compound	symmetry	case	functional	remark	²⁹Si principal hyperfine coupling constant (smallest in magnitude) [MHz]	intermediate-magnitude principal value of the ²⁹Si hyperfine tensor [MHz]	²⁹Si principal hyperfine coupling constant of largest magnitude [MHz]
β-SiC	-	Al_Si–V_C, 3C polytype, charge 0, spin 1/2, about Cs symmetry, nucleus: Si with 4 C at 1.87 to 1.89 Å, 3.02 Å from the atom with the most spin, mean of 2 alike	DFT-HSE06	the isotropic part lacks core polarization	-21.2	-21.9	-28.4
zinc-blende SiGe	F-43m	Co on Si's site, an ordered alloy, charge -1, spin 1, about Cs symmetry, nucleus: Si with 4 Ge at 2.39 to 2.41 Å, 3.92 Å from the atom with the most spin, mean of 2 alike	DFT-HSE06	the isotropic part lacks core polarization	-7.29	-7.40	-9.70
Si	-	Bi_Si–Se_Si, charge 0, spin 1/2, about C3v symmetry, nucleus: Si with 4 Si at 2.36 Å, 4.45 Å from the atom with the most spin, mean of 3 alike	DFT-HSE06	probably depends on the cell's size; the isotropic part lacks core polarization	-13.2	-13.4	-13.6